First-principles data

crystal & case & theory & remark & result \\
\hline
gas-phase ion-pair formation e⁻ + IrMe(CO)2 → Ir(CO)2⁻ + CH3⁺ + e⁻ & - & PBE0-D3(BJ)//ωB97X-D3(BJ) & not checked against measurements & E$_{th}$ (thermochemical, 0 K) 10.34 eV \\
m-HfO$_{2}$ & Na substituting for Hf, ground-state configuration in each charge state & DFT-r2SCAN & not checked against measurements & algebraically smallest eigenvalue of P$_{ij}$, the elastic dipole tensor, in the -3 charge state with E$_{F}$ at the valence-band edge (positive if the crystal expands) 5.8 eV; second-largest principal value of the elastic dipole tensor P$_{ij}$ at q = -3 with the Fermi level at the valence band edge (positive sign for expansion) 7.8 eV; largest elastic dipole eigenvalue at charge -3, Fermi energy at the valence-band maximum (positive if the lattice expands) 20.1 eV \\
decomposition of surface-bound HCOOH to surface-bound COOH and hydrogen adatom on Rh(211) & - & RPBE//rev-vdW-DF2 & not checked against measurements & energy change of the surface reaction, each species adsorbed on its own -0.49 eV \\
zinc blende GaN with Mg on 8.33% of the cation sites and Ti on 8.33% of the cation sites & stress-free, one quasi-random Ga40Mg4Ti4N48 cell & r2SCAN+rVV10 & - & volume per cation 22.99 Å^3 \\
the head-to-tail 90° domain wall on (011) in polar orthorhombic (Pca21) Hf0.5Zr0.5O2 & a twin that exchanges b and c, by the operation (-a,c,b), cations ordered in planes that alternate along a & DFT-PBEsol & not checked against measurements & domain wall energy per unit area 525.1 mJ/m²; barrier for the whole wall to move one step, with oxygen staying in its cation tetrahedron 130.5 mJ/m²; cross-wall polarization change (O staying in its cation tetrahedron) 77.2 μC cm⁻² \\
Cu on Sn's site in free-standing monolayer 1T-SnS2 & - & dielectric-dependent range-separated hybrid r2SCAN & the defect holds the carrier little better than the perfect sheet does; the same atoms are lower as another defect; a charge is only barely stable; such values missed their lab check & (+2/+1) level relative to the valence band maximum 0.66 eV; (+2/+1) level's depth below the conduction band minimum 2.93 eV; ε(+2/+1) vs. vacuum -7.37 eV \\
gadolinium-doped HfO$_{2}$ in the polar Pca2_1 phase, Gd on 6.25% of cation sites with compensating V_O on 1.56% of O sites & (001) layer strained biaxially by -1%, random alloy modelled by a single Hf$_{30}$Gd$_{2}$O$_{63}$ SQS, no domain walls, long axis as 1 and polarization direction as 3, fluorite taken as the nonpolar reference & DFT (LDA) & not checked against measurements & clamped-film piezoelectric coefficient d$_{33}$,f along the film normal -3.15 pm/V \\
gas-phase reaction Ru(C6H6)(chd) → Ru(chd) + C6H6 & chd: 1,3-cyclohexadiene & ωB97M-V//PBE0-D3(BJ) & not checked against measurements; unsure, as CCSD(T) disagrees & bond dissociation energy at 298 K (as an enthalpy) 298.6 kJ/mol; Gibbs energy change on reaction at 298 K and 1 bar 246 kJ/mol; Gibbs energy change on reaction at 500 K and 1 bar 210 kJ/mol; Gibbs energy change on reaction at 700 K and 1 bar 175 kJ/mol \\